First-principles data

Formula; Symmetry; Case; Functional; Remark; Result
cadmium(II) telluride; -; F_Te center, lowest formation energy configuration for each q; DD-r²SCAN; not checked against measurements; "charge-state transition level (+/-) referenced to the VBM 1.47 eV; pressure coefficient of the (+1/-1) transition level relative to the valence band maximum -129 meV/GPa; d(EC − ET)/dp, +1/-1 level 212 meV/GPa"
4H-carborundum; -; Al_Si–Mg_Si pair, lowest formation energy configuration for each q; r²SCAN; "the spin is unsure; not checked against measurements"; "charge-state transition level (0/-) referenced to the VBM 0.48 eV; pressure coefficient of the (0/-1) transition level relative to the valence band maximum 1 meV/GPa; d(EC − ET)/dp, 0/-1 level 1 meV/GPa"
ordered AlSb0.75As0.25; P-43m; Sn_Sb center, chemically ordered alloy; G0W0 from r²SCAN + r²SCAN+rVV10 relaxation energies; "spin-orbit coupling matters here, and is left out; not converged with the cell's size; not checked against measurements"; charge-state transition level (0/-) referenced to the VBM 0.47 eV
ordered In0.25Al0.75As; P-43m; H_As center, chemically ordered alloy; HSE; -; "charge-state transition level (2+/0) referenced to the VBM 0.72 eV; charge-state transition level (2+/0) under the CBM 1.43 eV"
ordered GeSe0.25S0.75; P-1; Pd_Ge center, ordered alloy, Wyckoff 2i, site coordination 2 S + 1 Se, d_avg = 2.48 Å; r²SCAN+rVV10 with HSE06 band edges; "less sure for a partly filled d or f shell; a charge may not be stable"; "charge-state transition level (0/-) referenced to the VBM 0.59 eV; charge-state transition level (0/-) under the CBM 1.02 eV; charge-state transition level (-/2-) referenced to the VBM 0.82 eV; charge-state transition level (-/2-) under the CBM 0.80 eV"
single interstitial Zn atom in a-La2Si2O7; -; averaged over the lowest-energy site in each cell; r²SCAN; "not checked against measurements; a learned potential made the glass"; charge-state transition level (2+/0) referenced to the VBM 3.56 eV
rutile tin(IV) oxide; -; Ga_Sn–Sb_Sn pair, lowest formation energy configuration for each q; HSE; "the pair may not be bound; its two charges lie on unlike sites or axes; not checked against measurements"; "charge-state transition level (2+/+) referenced to the VBM 0.02 eV; pressure coefficient of the (+2/+1) transition level relative to the valence band maximum -12 meV/GPa; d(EC − ET)/dp, +2/+1 level 67 meV/GPa"
rhombohedral barium metatitanate; -; Mo_Ti center; HSE; "less sure for a partly filled d or f shell; a charge may not be stable; the host's gap is unsure"; "charge-state transition level (+/0) referenced to the VBM 2.87 eV; charge-state transition level (+/0) under the CBM 1.28 eV; charge-state transition level (0/-) referenced to the VBM 2.95 eV; charge-state transition level (0/-) under the CBM 1.21 eV"
zircon-type hafnium(IV) silicate; -; B_Si–La_Hf pair, lowest formation energy configuration for each q; DD-r²SCAN; "the pair may not be bound; not checked against measurements"; "charge-state transition level (-/2-) referenced to the VBM 2.59 eV; pressure coefficient of the (-1/-2) transition level relative to the valence band maximum 6 meV/GPa; d(EC − ET)/dp, -1/-2 level 18 meV/GPa"
an extra Ge atom in amorphous SiOₓ with x = 1.5; -; mean over cells' lowest sites; r²SCAN; "not checked against measurements; the glass is a bond-switching model; charge or spin leaves the guest in some cells"; charge-state transition level (+/0) referenced to the VBM 0.38 eV
indium gallium zinc oxide; P2/m; Sn_Ga–V_In pair, with an ordered cation distribution, In sublattice site surrounded by 6 O at 2.19 Å on average, net spin moment 2 μB when the charge is 0 and 1 μB when it is -1; HSE; "one charge is never the lowest (negative U); the same atoms are lower as another defect"; "charge-state transition level (0/-) referenced to the VBM 1.03 eV; charge-state transition level (0/-) under the CBM 1.99 eV"
ordered Mg0.5Zn0.5Se; P-4m2; Y_Mg center, chemically ordered alloy; r²SCAN+rVV10 with HSE06 band edges + a hydrogenic model with r²SCAN's band mass; "the host's gap may be too narrow; this method missed its lab check"; "charge-state transition level (+/0) referenced to the VBM 2.90 eV; charge-state transition level (+/0) under the CBM 0.04 eV"
Aurivillius-phase strontium bismuth tantalum oxide; Cmc21; In_Bi center; HSE; "a lower state may be missing; the host's gap is unsure"; "charge-state transition level (0/2-) referenced to the VBM 3.36 eV; charge-state transition level (0/2-) under the CBM 0.40 eV"
cristobalite-like GeSe2; I-42d; interstitial N; DD-RSH-CAM; "a lower state may be missing; a charge may not be stable; this method missed its lab check"; "charge-state transition level (-/2-) referenced to the VBM 2.72 eV; charge-state transition level (-/2-) under the CBM 0.13 eV"
alpha-aluminum(III) oxide; R-3c; Sc_Al center, lowest formation energy configuration for each q; HSE; not checked against measurements; "charge-state transition level (+/0) referenced to the VBM 0.17 eV; pressure coefficient of the (+1/0) transition level relative to the valence band maximum -11 meV/GPa; d(EC − ET)/dp, +1/0 level 62 meV/GPa"
monoclinic zirconium(IV) oxide; P21/c; Ir_Zr center, M_tot = 4 μ_B at q = +3, M_tot = 3 μ_B at q = +2; DD-r²SCAN; "the spin is unsure; the host itself traps this carrier about as well"; "charge-state transition level (3+/2+) referenced to the VBM 0.69 eV; charge-state transition level (3+/2+) under the CBM 5.32 eV"